Crystal  Symmetry  System  Theory  Remark  ΔEc relative to CdTe (HSE06, most stable surface) [eV]  Ev(CdTe) − Ev (HSE06, lowest-energy facet) [eV]  Barrier height min(Φe, Φh) from CdTe at the HSE06 level [eV]
Mg5O4(OH)F  P-3m1, no. 164  (0001) slab, against: CdTe  band alignment (HSE06, as a correction to r2SCAN+rVV10)  -  -2.83  4.18  -2.83
NaTlBi2Ti2O8  P21, no. 4  (100) slab, against: CdTe  band alignment (HSE06, as a correction to r2SCAN+rVV10)  -  2.66  -1.03  -1.03
K3Mn2H2Cl5  Immm, no. 71  (001) slab, against: CdTe  band alignment (HSE06, as a correction to r2SCAN+rVV10)  -  3.80  -1.00  -1.00
LiDyO2  R-3m, no. 166  (10-14) slab, against: CdTe  band alignment (HSE06, as a correction to r2SCAN+rVV10)  the crystal distorts in a learned potential; 4f levels left out  4.39  -0.06  -0.06